{"compound": "CoIr10Ni", "space_group": "Cm, monoclinic", "method": "r2SCAN", "remark": "doubtful: it includes the strain energy of another functional's geometry", "energy of mixing from Ir5Co and Ir5Ni in the Amm2 structure [meV/atom]": 0.422}